First-principles data

## hexagonal WC (tungsten carbide) (P-6m2), WC-type structure, in compression along [0001], other stresses relaxed
r2SCAN results
W-C bond length (most elongated or least shortened bond) under a compressive strain of 20%: 2.149 Å

## unmodified copper (110), ordered monolayer of the amine C4H11N (R-NH2 → RNH2*, R = butyl)
r2SCAN+rVV10 on rev-vdW-DF2 geometries results
remark: not checked against measurements; a thicker slab binds a little more weakly; a small difference, which magnifies errors
incremental reaction energy per added molecule (3.72 → 4.46 nm⁻², negative if exothermic): -0.7 eV
incremental reaction energy per added molecule (4.46 → 5.58 nm⁻², negative if exothermic): -0.8 eV

## the reaction Ni(CH2CHCH2)Cp(g) + 2 SiH3Cl(g) → NiSi(s) + CpH(g) + CH3CHCH2(g) + SiCl2(g) + 2 H2(g)
r2SCAN+rVV10//rev-vdW-DF2 results
remark: this method missed its lab check, putting depositions too far uphill
ΔE_elec of reaction: -0.46 eV
reaction free energy at 200 °C with each gas at 1 bar: -1.71 eV
reaction free energy at 300 °C with each gas at 1 bar: -1.98 eV
reaction free energy at 400 °C with each gas at 1 bar: -2.24 eV

## Y- and P-codoped o-Hf0.5Zr0.5O2 (Pca2₁), Y at 6.25% and P at 6.25% of the cation sublattice, stress-free, one quasi-random Hf14Zr14Y2P2O64 cell
r2SCAN+rVV10 results
remark: not checked against measurements
⟨ε_∞⟩: 4.69

## Ir (Fm-3m), randomly placed Sn atoms on Ir sites, 12.0 per 100 lattice sites
PBEsol results
electronic density of states at the Fermi energy, N(E_F): 0.89 states/(eV atom)

## 4H-silicon carbide, defect pair of a vanadium atom occupying a Si lattice site and a S atom occupying a C lattice site, 4H polytype, charge 0, spin 3/2, on the quasi-cubic site of C and the quasi-cubic site of Si, about Cs symmetry, nucleus: Si with 4 C at 1.83 to 1.93 Å, 2.68 Å from the atom with the most spin
PBEsol on HSE06 geometries results
remark: the isotropic part lacks core polarization
isotropic hyperfine interaction with the ²⁹Si nucleus: -10.9 MHz
b(²⁹Si) (A∥ = a + 2b): -0.60 MHz

## F occupying the oxygen site in underdense a-InGaZnO4 (ρ = 5.53 g cm⁻³), at an O site originally bonded to Zn at 1.98 Å, In at 2.15 Å, In at 2.40 Å, In at 2.40 Å
HSE06 (relaxed in HSE06) results
remark: a learned potential made the glass; not checked against measurements; one site in one model
Fermi level, counted upwards from the conduction band minimum, at which the ion takes two electrons and parts into a neutral O vacancy and a distant ion (charge +1): 0.39 eV

## hydroxylated monoclinic ZrO2(-111) surface (4.5 bridging OH/nm²), surface O atom (bonded to 2 Zr, and to Zr of the adsorbate; 0.3 Å below the adsorbate-free surface's top heavy atom) beside the adsorbed product of the step O-H* + ZrBr4 → O-ZrBr3* + HBr, coverage 0.75 per nm²
r2SCAN ΔSCF on r2SCAN+rVV10 geometries results
remark: its lab check passed, but had no case like this; the product may have lower forms
binding energy E_b of the oxygen 1s level with respect to the vacuum level of the surface without adsorbates (calibrated to one measured line): 534.40 eV
O 1s CLS relative to the substrate component: -0.26 eV
ΔBE_initial(O 1s) vs. substrate peak: -0.16 eV
core-hole screening contribution to the O 1s BE shift relative to the substrate signal: -0.10 eV

## gaseous AsH2(NHMe), name: (methylamino)arsine
binary-encounter-Bethe (BEB) theory on G0W0 levels//ωB97X-D3(BJ) results
remark: not checked against measurements
electron energy at the ionization cross section maximum: 67 eV

## non-crystalline Ga-Zn oxide of metal composition Ga:Zn = 1:2, O atom (bonded to 2 Ga and 1 Zn; 3.00 Å from the defect) at an O vacancy with one H 2.6 Å away (charge -1; as H on metal; the missing O was bonded to 4 Zn; the metals nearest to the vacant site are Zn at 1.5 Å, Zn at 1.6 Å, Zn at 1.8 Å, Zn at 2.1 Å and Zn at 3.5 Å)
HSE06 on r2SCAN geometries results
remark: such values missed their lab check; a learned potential made the glass; metals trap two of the electrons, and in HSE06 such forms are almost never as stable as charge +1
nuclear quadrupole coupling constant C_Q of ¹⁷O: 5.24 MHz

## activated complex of the gas-phase reaction in which SiHCl3 silylates RhCl3 to yield Rh(SiCl3)Cl2 and HCl, singlet path
ωB97X-D3(BJ) results
breaking Rh–Cl bond length: 2.25 Å
MBO of the breaking Rh–Cl bond: 0.87
breaking H–Si bond length: 2.12 Å
MBO of the breaking H–Si bond: 0.16
bond-forming Rh···Si distance: 2.23 Å
BO_Mayer(Rh–Si) of the forming bond: 0.98

## h-boron nitride, C–Be complex (CB–BeB), at the measured lattice, charge 0
r2SCAN results
remark: such values missed their lab check, which had only other elements
initial-state B 1s core-level binding energy shift relative to the pristine crystal for an atom 3.8 Å from the defect center (higher value of 2 inequivalent site types at that distance): 0.55 eV

## tetragonal CuAl2 (copper dialuminide) (I4/mcm), random distribution of Ru on the Cu sublattice, 2.9 per 100 lattice sites, or 9% of the Cu sites
PBEsol results
typical Ru–Ru nearest-neighbor distance: 4.72 Å
typical distance d(Ru–Cu) to the closest Cu atom: 2.51 Å
typical distance d(Ru–Al) to the closest Al atom: 2.52 Å
typical Cu–Cu nearest-neighbor distance: 2.40 Å
typical distance d(Cu–Al) to the closest Al atom: 2.54 Å
typical Al–Al nearest-neighbor distance: 2.71 Å

## a-La2O3, one He atom
r2SCAN+rVV10 results
remark: not checked against measurements; a learned potential made the glass; in some cells counted from a lower form of the glass, or a structure isn't fully relaxed
solution energy at the most stable site (relative to the free gas, negative if bound, median of 5 cells): 0.12 eV
zero-point-corrected solution energy at the lowest-energy site (gas-phase reference, negative when bound, median over 5 cells): 0.16 eV

## monoclinic hafnium oxide, W–Sc complex (WHf–ScHf), in its lowest form at each charge
DD-r2SCAN results
remark: the supercell may bias an open shell's anisotropy; not checked against measurements
algebraically smallest eigenvalue of P_ij, the elastic dipole tensor, in the -1 charge state with E_F at the valence-band edge (positive if the crystal expands): -5.9 eV
elastic dipole P_mid (intermediate eigenvalue, positive for outward expansion of the crystal), charge -1, E_F = VBM: -3.7 eV
largest eigenvalue of the defect force-dipole tensor at charge -1, with the Fermi level at the valence band edge (positive when the defect expands the lattice): 1.3 eV

## BCl3 adsorbed on H-terminated Ge(111), with one H on each top Ge atom, coverage 0.80 per nm², intact
r2SCAN+rVV10 results
remark: not checked against measurements
adsorption energy (negative if bound): -0.25 eV